Simulation summary

Within r²SCAN, HfAgB in Cmcm is found to have a λ_dip (reflectance) of 460 nm and a reflectance R(λ_dip) of 42 %.